Calculated properties

orthorhombic Be₆P₂BiAs (Fmm2, no. 42)
functional: PBEsol+D3
remark: doubtful: it includes the strain energy of another functional's geometry
ΔH_mix relative to Be₃PAs (Pmm2) and Be₃PBi (Pmm2): -4.349 meV/atom